Simulation summary

alpha-quartz germanium(IV) oxide (space group #152), F on the O site paired with Hf on the Ge site (F(O)–Hf(Ge)), charge 0, spin 1/2, about C1 symmetry, nucleus: Ge with 3 O at 1.75 to 1.77 Å, with the most spin by HSE06 (remark: this charge is never the stable one) => Voronoi atomic spin population ρ 0.467 electrons, atomic s spin population ρs (PAW sphere) 0.153 electrons, local p-channel spin population (PAW-sphere projection) 0.155 electrons, atomic d spin population ρd (PAW sphere) 0.013 electrons
ZnSnO3 (amorphous), reaction Zn-O + HCl → Zn-Cl + H-O of one molecule with one Zn-O bond, at one 2.1 Å bond picked as typical, with the attacked Zn bonded to 6 O, and the leaving O to 3 Zn and 1 Sn at angles of 89°, 107° and 148° to the bond by r2SCAN+rVV10 (remark: this method missed its lab check on reaction energies; a learned potential made the glass; other bonds change too; the search is unsure in glasses with a metal; the molecule falls apart with no barrier; the energy may include a settling of the glass) => overall reaction energy from the free gas molecule and guest-free glass to the product (negative if downhill) 0.80 eV
cubic diamond (carbon), Mg interstitial defect (Mg(i)), charge -2, no free-carrier scattering, 1e20 defects/cm³ by HSE06 (partly with r2SCAN force constants) + T-matrix and Boltzmann transport (remark: the same calculation in r2SCAN missed its lab check on dopants that give free carriers; from a small supercell, whose images affect the defect strongly) => loss of lattice thermal conductivity (LTC) at 300 K 81 %, increase in thermal resistivity at 300 K 1.6 m K/kW
a free-standing (101) film of 6 cation layers cut from tetragonal (P42/nmc) ZrO2, indexed on a 3.6 × 3.6 × 5.2 Å cell, with 2 H2O taken up on each face, doped with 2 N for O and 1 O vacancy per 45 Å² cell, dopants in the outermost cation layer by r2SCAN+rVV10 (remark: not checked against measurements; sensitive to the arrangement of H; the k-mesh can miss a band edge) => ionization energy of the surface near the dopants 5.52 eV, E_vac − E_VBM at the far surface 5.80 eV, dopant-side electron affinity 2.01 eV, EEA at the face opposite the dopant side 2.29 eV, calculated VBM–CBM gap (counting any surface states) 3.51 eV
RuAl (space group Pm-3m), K migration by the vacancy mechanism, on Al's site, paired with a vacancy of Al, rich limits set by the pure elements or spontaneous vacancies, ignoring other compounds by optB86b-vdW on r2SCAN geometries (remark: the same calculation in r2SCAN missed its lab check; a structure wasn't relaxed in its final electronic state; a lower path may be missing; the vacancy wasn't relaxed in its final electronic state; diffusion in real samples may be far faster) => Ea for diffusion, equilibrium cv, Ru-rich 4.24 eV, Ea for diffusion, equilibrium cv, Al-rich 5.50 eV
elementary step CH3OH* → CH3O* + H* on O-covered Ru(10-15) with 8.9 preadsorbed O atoms per nm², 1.35 nm² cell by r2SCAN+rVV10//rev-vdW-DF2 (remark: not checked against measurements; the layer rearranges into a higher form than its reference, and a lower one may exist; the search may have missed a lower arrangement of the layer) => ΔE of reaction with adsorbates at infinite separation 0.31 eV
zincite (zinc monoxide), S on the O site paired with a Zn vacancy (S(O)–V(Zn)), charge +1, spin 1/2, about C1 symmetry, nucleus: Zn with 4 O at 1.94 to 1.98 Å, 3.57 Å from the atom with the most spin by DD-PBE0 on HSE06 geometries (remark: the isotropic part lacks core polarization) => ⁶⁷Zn isotropic hyperfine interaction A_iso -6.32 MHz, ⁶⁷Zn anisotropic hyperfine constant b (A∥ = a + 2b) 0.93 MHz
cubic W (wolfram) (space group #229), rhenium replacing tungsten at the pure edge (1/2)⟨111⟩ dislocation, Burgers vector 1/2⟨111⟩, line along ⟨112⟩, glide plane (110), one defect per 7.7 Å of line by PBEsol => dNN(Re) in the bulk 2.73 angstrom, Löwdin atomic charge on Re (bulk) 0.23 e
pristine Mo(110) after an uptake of 3.6 S atoms nm⁻², recoil ejection of S from the surface, kick along the outward normal to the S atom, which has 4 S-Mo bonds to the surface and is outermost, 0.84 nm² cell at 0 K by PBEsol on r2SCAN geometries (remark: the same calculation in r2SCAN missed its lab check on differences between elements' cohesive energies) => neutral S removal energy at frozen geometry 7.01 eV
amorphous HfO2 with 6.7 OH per nm², then with OH replaced by Cl at 6.7 per nm², recoil ejection of HfCl from the surface, kick along the outward normal to the group HfCl as a whole, which has 2 Hf-O and 3 Hf-Cl bonds to the surface and whose Hf lies 2.37 Å below the highest atom, 1.19 nm² cell at 0 K by r2SCAN+rVV10 on r2SCAN geometries (remark: not checked against measurements; a learned potential made the glass) => frozen-fragment dissociation energy for loss of neutral HfCl 18.10 eV
clean Ir(111) surface, band of the symmetric Si-C stretch of CH3 bonded to Si (one mode per cell) at the reacting site before the step Cl* + SiMe3* → SiMe3Cl (earlier: SiMe3Cl dissociates at its bond to Cl), 1.0 nm² cell by rev-vdW-DF2 => ⟨d⟩ of the stretching bonds 1.891 angstrom
Zn_Al point defect close to the interface of amorphous Al2O3 on amorphous InGaZn4O7, 1.9 Å into the amorphous Al2O3 from interface 2, at a site bonded to 5 O, Fermi level at the VBM of amorphous InGaZn4O7, against hcp Zn and fcc Al by r2SCAN (remark: one site in one model; not checked against measurements) => formation energy (q = +1) 5.95 eV
antiparallel bilayer of GaSe-type InS on ZrSe2 in AbC CbbC stacking, sites lettered from the bottom, anions in capitals, strained to a common lattice by HSE06-D3(BJ) on r2SCAN+rVV10 geometries (remark: not checked against measurements) => ΔV (top vacuum − bottom vacuum) 73.1 mV
Al(N(CH3)2)I2 adsorbed on Al/Cu-terminated η2-CuAl(001) (axes b < c < a) by detailed balance with unit sticking on RPBE//rev-vdW-DF2 (remark: the same calculation in rev-vdW-DF2 missed its lab check on binding energies) => log₁₀ of the desorption rate coefficient in s⁻¹ at 200 °C 3.9, log₁₀ of the desorption rate coefficient in s⁻¹ at 300 °C 6.4, log₁₀ of the desorption rate coefficient in s⁻¹ at 400 °C 8.2
hydroxylated α-cristobalite SiO2(101) with 4.9 single silanols per nm², reaction O-Zr(NMe2)3* + O3 → O-Zr(NMe2)2(NMeCH2-OOOH)* (oxidant's insertion; following O-H* + Zr(NMe2)4 → O-Zr(NMe2)3* + HNMe2; the grafted Zr is bonded to one O and one OH of the surface), 1.63 nm² cell by rev-vdW-DF2//r2SCAN+rVV10 (remark: not checked against measurements; the starting surface has a lower form) => reaction energy at the most stable site found, from separated reactants to product -2.53 eV
near-interfacial V_O in an amorphous HfO2/Al2O3 bilayer, both layers amorphous, 1.9 Å into the amorphous Al2O3 from interface 1, at a site bonded to 3 Al by HISS (remark: one site in one model; a metastable level in HSE06; not converged with the cell's size; a lower structure may be missing; the same calculation in HSE06 missed its lab check) => +2/+1 trap level above the valence band edge of amorphous HfO2 4.95 eV
outward diffusion of B at the Al/Rh-terminated RhAl(110) surface, 1.3 B atoms/nm², from its most stable site up to 2.15 Å deep to that on the surface by r2SCAN+rVV10 on rescaled rev-vdW-DF2 geometries (remark: not checked against measurements; run without spin, though it may be magnetic) => overall activation energy (no ZPE) 0.08 eV
cubic InAl3P4 (space group #215), Ca on the Al site (Ca(Al)), an ordered alloy, in the growth that favours it most, with chemical potentials relative to the elements of -2.4 eV for Ca and -1.25 eV for Al by r2SCAN with HSE06 band edges + a polaron self-interaction correction (remark: not converged with the cell's size; not checked against measurements) => energy of formation for net charge 0 with the electron chemical potential at the VBM 2.51 eV
near-interface V_As in a pseudomorphic In0.5Ga0.5As/InP(001) heterostructure, 6.6 Å into the In0.5Ga0.5As from interface 1, at a site bonded to 2 Ga + 2 In by HSE06 (remark: one site in one model; one charge is only metastable; not converged with the cell's size; this method missed its lab check; includes rebonding) => optical (vertical) defect level for charge 0 → -1, referenced to the valence band edge of In0.5Ga0.5As 1.09 eV, ionic relaxation energy in charge state -1 after a vertical transition from charge state 0 0.40 eV, optical (vertical) defect level for charge -1 → 0, referenced to the valence band edge of In0.5Ga0.5As 0.38 eV, ionic relaxation energy in charge state 0 after a vertical transition from charge state -1 0.31 eV, configuration coordinate displacement ΔQ for the 0/-1 transition 8.1 amu^½ Å
sinoite (disilicon dinitride oxide), Hf interstitial migration, path: the lowest for long-range travel along one line, charge +2 by PBEsol (remark: not checked against measurements) => migration barrier 1.23 eV, pressure derivative of the migration barrier, dE_m/dP 4.4 Å^3
a-In2O3, O atom (neighbours In at 2.10 Å (which has 6 O), In at 2.18 Å (5 O), In at 2.21 Å (5 O), In at 2.24 Å (6 O)), defect-free, quenched sample 7, 1 eV broadening, energy scale calibrated to ZnO's measured peak by r2SCAN with a full core hole (remark: such values missed their lab check; a learned potential made the glass) => X-ray absorption onset E_onset at the O K edge (0.25 Mb criterion) 531.57 eV, normalized first moment of the O K-edge XAS spectrum over 528–548 eV 538.26 eV, O K-edge XAS peak position (1st of 3 peaks) 533.9 eV, position of the 2nd of 3 oxygen K-edge absorption peaks 536.5 eV, energy position of peak 3 of 3 in the O K-edge absorption spectrum 543.2 eV
cubic cadmium(II) telluride, Zn on the Cd site (Zn(Cd)), neutral by HSE06 (partly with r2SCAN force constants) + T-matrix (remark: not checked against measurements; a lower structure may have been missed; this charge state may not be the stable one) => lowest resonance frequency in phonon scattering from the phase shifts, including broad resonances 1.7 THz
gaseous IrCp(NCMe), name: (acetonitrile)(cyclopentadienyl)iridium by ωB97M-V without VV10//ωB97X-D3(BJ) (remark: not checked against measurements) => average static electronic dipole polarizability 17.6 Å^3
cubic MgZn3Se4 (space group #215), W interstitial defect (W(i)), an ordered alloy by r2SCAN with HSE06 band edges (remark: a lower state may be missing; spin-orbit coupling matters here, and is left out; less sure for a partly filled d or f shell; an unsure finite-size correction; the host's gap may be too narrow) => E(2+/3+) - E_VBM 0.89 eV, E_CBM - E(2+/3+) 1.75 eV
one Se atom on free-standing graphene with a divacancy whose 4 rim atoms are replaced by N by rev-vdW-DF2 on r2SCAN+rVV10 geometries (remark: r2SCAN+rVV10 missed the one such barrier measured; the top is no saddle, but the path's highest minimum; partly strain, at r2SCAN+rVV10's lattice constant) => TS energy for crossing the sheet (free-atom reference) -1.60 eV
β-Si3N4(0001) with 6.0 NH2 and 6.0 NH per nm², surface N atom (bonded to 2 Si, and to Hf of the adsorbate; 1.5 Å below the adsorbate-free surface's top heavy atom) beside the adsorbed product of the step Hf-N-H* + Si2Cl6 → Hf-N-Si(SiCl3)Cl2* + HCl (earlier: HfCl4 binds at N-H and loses Cl as HCl, then NH3 replaces the grafted group's Cl with NH2, releasing HCl (three times); SiCl3 = trichlorosilyl), coverage 0.67 per nm² by r2SCAN+rVV10 (remark: the product may have lower forms) => N-Si bond distance 1.69 angstrom, surface–adsorbate N–Hf bond length 2.13 angstrom
gaseous SnCl2I, name: dichloroiodotin by binary-encounter-Bethe (BEB) theory on G0W0 levels//ωB97X-D3(BJ) (remark: this method missed its lab check) => maximum total ionisation cross section by electron impact 16.2 Å²
stepped V(110) surface with a single Mo adatom at a close-packed step by transition-state theory on RPBE with PBEsol's prefactor (remark: the same calculation in r2SCAN+rVV10 missed its lab check on barriers; the adatom is metastable, as it's lower once it enters or rearranges the surface) => hop frequency per pathway for crossing the descending step at 25 °C 2.3e-13 s⁻¹, hop frequency per pathway for crossing the descending step at 100 °C 2.5e-08 s⁻¹, hop frequency per pathway for crossing the descending step at 250 °C 0.013 s⁻¹, hop frequency per pathway for crossing the descending step at 400 °C 19 s⁻¹
cubic CoAl (cobalt monoaluminide) (space group #221), phosphorus trapped by the cobalt vacancy, P next to 8 Al and 6 Co by RPBE on rescaled r2SCAN geometries (remark: not checked against measurements; run without spin, though r2SCAN would give the crystal moments; the small cell strains the interstitial, raising its energy) => interstitial P–vacancy binding energy without zero-point correction (positive = attractive) 3.74 eV, P–vacancy binding energy (relative to interstitial P, positive for attraction, with r2SCAN ZPE correction) 3.78 eV
(Ca, Hf) co-substituted perovskite SrTiO3 (6 Ca on Sr sites and 6 Hf on Ti sites per 8 formula units), one quasi-random cell, stress-free, space group P1, pseudocubic axes a ≤ b ≤ c, single domain at 0 K and fixed strain by r2SCAN+rVV10 with PBEsol's Born charges and ε∞ (remark: this method missed its lab check; the perovskite cell's tilts and polarity may come from its cation order; the cell is polar, so this may be a frozen ferroelectric's response; omits the quantum motion that keeps real SrTiO3 non-polar) => average static permittivity ⟨εs⟩ 36.0, εs along a 45.6, static κ along the b axis 36.1, εc(0) 26.5
wurtzite GaN (space group P63mc), Mn on Ga's site next to a vacancy of Ga, in its lowest form at each charge by r2SCAN (remark: the spin is unsure; not checked against measurements) => trace of the relaxation volume tensor for q = +1, EF at the VBM 1.0 Å^3, ΔV_rel (q = +1, EF = EC) 6.7 Å^3, linear strain dependence of the formation energy under in-plane biaxial tension on (001), defect charge +1, Fermi level pinned at the valence band edge -62 meV/%, dE_f/dε for uniaxial stress ∥ [100] (ε > 0 in tension, q = +1, EF = E_VBM, min. over orientations) -41 meV/%, formation energy change per unit tensile strain under [100] uniaxial stress, highest value over orientations, q = +1, EF at the valence band maximum 7 meV/%
thermal ALD of Ni2Al3 on Al-terminated Ni2Al3(10-11) from NiCp2, then Al(C2H5)3, doses: 10 Pa for 2 s then 100 Pa for 10 s, with 5 s purges by a mean-field microkinetic model on RPBE//rev-vdW-DF2 (worse than guessing on published processes) (remark: this model missed its lab check; the model has no sink for the precursor's carbon, so any that stays limits growth; the cycles deposit an excess of the co-reactant's metal, with solid C favoured; the co-reactant alone keeps depositing its own metal; not yet steady) => net Al loading per cycle at T = 400 °C 1.7 atoms/nm², net Ni loading per cycle at T = 400 °C 0.00 atoms/nm²